DFT results

Task: estimate the PET-OMat-S (machine-learned potential) result for tetragonal WZnAl$_{2}$ (space group No. 119) ((001)-plane biaxial strain: -2%).
Answer: lowest optical phonon at the zone centre (negative if imaginary) 137.2 cm⁻¹

Task: estimate the r2SCAN meta-GGA result for rock-salt CdS (space group Fm-3m) (-1% biaxial strain in the (110) plane).
Answer: energy relative to the unstrained cell 1.828 meV/atom and mean in-plane stress, positive in tension -1.454 GPa

Task: estimate the PBE0 result for rhombohedral Al$_{2}$CO (space group No. 166).
Answer: computed smallest direct gap 2.482 eV

Q: What does r²SCAN+D3(BJ)-ATM+SOC give for cubic Zr$_{2}$MoAu (space group No. 225) ((001)-plane biaxial strain: +1%)?
A: The density of states within about 0.2 eV of the Fermi level is 0.780 states/eV per atom, the mean Fermi velocity is 3.957 10⁵ m/s, the energy relative to the unstrained cell is 2.133 meV/atom and the mean in-plane stress, positive in tension is 1.873 GPa.

Task: estimate the r2SCAN meta-GGA result for trigonal PtNiSi (space group No. 156).
Answer: lattice constant a 3.855 Å, lattice constant c 6.269 Å, density 11.60 g/cm³, mean distance to the nearest neighbour 2.318 Å, shortest distance from Pt to its first shell of neighbours 2.383 Å and longest distance from Pt to its first shell of neighbours 2.854 Å

Task: estimate the DFT-LDA result for VSe (space group P63/mmc) (-0.8% biaxial strain in the (0001) plane) (remark: not the ground state).
Answer: net magnetic moment 0.9 μB/atom

Task: estimate the HSE06 hybrid DFT result for cubic HfHgCu$_{4}$ (space group No. 216).
Answer: shear modulus (Hill average) 73.23 GPa, Young's modulus (Hill average) 186.5 GPa, elastic constant C11 223.7 GPa, elastic constant C12 94.24 GPa, elastic constant C44 79.53 GPa and Poisson's ratio (Hill average) 0.274

Task: estimate the HSE06 hybrid DFT result for tetragonal Hf$_{2}$TaMoC$_{4}$ (space group No. 139) (remark: doubtful: it includes the strain energy of another functional's geometry).
Answer: formation energy -0.7 eV/atom

Task: estimate the LAK result for tetragonal SrMgHgN$_{2}$ (space group No. 107).
Answer: hole mass (harmonic mean over directions) 0.632 m_e

Q: What does HSE06 hybrid DFT give for orthorhombic TiNbFe (space group No. 74)?
A: The elastic Debye temperature is 436.6 K.

Task: estimate the TPSS result for orthorhombic TiNbGaAl (space group No. 47).
Answer: volume 16 Å³/atom

Q: What does PBEsol+D3(BJ) give for monoclinic ordered Cu$_{2}$CdSi$_{0.5}$Ge$_{0.5}$S$_{4}$ (space group No. 6) (remark: doubtful: it includes the strain energy of another functional's geometry)?
A: The energy of mixing from Cu2CdSiS4 and Cu2CdGeS4 in the Pmn21 structure is 0.469 meV/atom.

Task: estimate the DFT-LDA result for monoclinic Ba$_{2}$MgO$_{2}$Cl$_{2}$ (space group No. 12) (remark: doubtful: it includes the strain energy of another functional's geometry).
Answer: formation energy -2.7 eV/atom

Q: What does DFT (PBEsol) give for trigonal ordered MgPbS$_{0.5}$Se$_{1.5}$ (space group No. 156) (same cell size and shape as Mg$_{2}$Hg$_{2}$SSe$_{3}$)?
A: The computed band gap is 0.4 eV.

Q: What does HSE06 hybrid DFT give for rhombohedral ordered In$_{0.75}$Al$_{0.25}$P$_{0.25}$As$_{0.75}$ (space group No. 160) (remark: without LO-TO splitting)?
A: The highest zone-center phonon frequency is 367 cm-1.

Q: What does DFT (PBEsol) give for La4Y2O9 (space group P3m1)?
A: The elastic constant C33 is 145.7 GPa, the elastic constant C44 is 68.81 GPa, the Poisson's ratio (Hill average) is 0.360, the longitudinal speed of sound in a polycrystal is 5.338 km/s, the transverse speed of sound in a polycrystal is 2.495 km/s and the elastic Debye temperature is 338.5 K.